DFT results

| crystal | symmetry | method | remark | energy of mixing from SiO2 and GeO2 in the P6222 structure [meV/atom] |
|---|---|---|---|---|
| orthorhombic Si2GeO6 | No. 21 | r²SCAN+D3(BJ) | doubtful: the cell and its end members may not have kept one structure | 3.770 |